Calculated properties

[DFT-LDA] TiMoRu6 (P4/mmm, #123) (remark: doubtful: it includes the strain energy of another functional's geometry): E_f = -0.09 eV atom⁻¹